alpha-GaN, Fe(Ga)-B(Ga), C1 geometry, q = 0
functional: RPBE at r2SCAN's lattice
interatomic distance d_B–N from the defect B, averaged over 4 adjacent N atoms: 1.651 Å